Computed values

Task: estimate the HSE06 on r2SCAN geometries result for a Ga atom (neighbours O at 1.84, 1.84 and 1.90 Å; nearest metal Zn at 3.03 Å; 1.73 Å from the defect) with the most spin in its sphere at an O vacancy (charge +1; the missing O was bonded to 1 Ga and 2 Zn; nearest metals Ga at 1.7 Å, Zn at 2.1 Å, Zn at 2.4 Å, Ga at 3.2 Å and Ga at 3.4 Å) in a-InGaZnO4 (remark: not checked against measurements; a learned potential made the glass; it may ionize in a larger cell; this method's Ga and In couplings were 30 to 70% too small in two measured radicals; the isotropic part lacks core polarization; this form is never the stable one in HSE06).
Answer: isotropic component of the ⁶⁹Ga hyperfine coupling tensor 2123 MHz, ⁶⁹Ga principal HFCC (smallest in magnitude) 2057 MHz, principal ⁶⁹Ga HFCC (middle in magnitude) 2057 MHz and principal value of A(⁶⁹Ga) with the largest magnitude 2254 MHz